Formula	Method	Remark	Thermochemical reaction threshold ΔE(0 K) [eV]
gas-phase dissociative ionization e⁻ + SiMeF → SiF⁺ + CH3 + 2 e⁻	r²SCAN-D4//ωB97X-D3(BJ)	not checked against measurements	10.56
the gas-phase dissociative electron attachment e⁻ + TiCpF → TiCp⁻ + F	CCSD(T)//ωB97X-D3(BJ)	not checked against measurements; a ground state's spin is unsure	6.21
gas-phase ion-pair formation e⁻ + GaBr3(PMe3) → GaBr3⁻ + PMe3⁺ + e⁻	B2GP-PLYP-D3(BJ)//ωB97X-D3(BJ)	not checked against measurements	7.36
gas-phase electron–VI4 collision process yielding the VI3⁺ fragment ion, a neutral I atom and 2 free electrons	r²SCAN-D4//ωB97X-D3(BJ)	not checked against measurements; includes a large, rough spin-orbit shift	10.17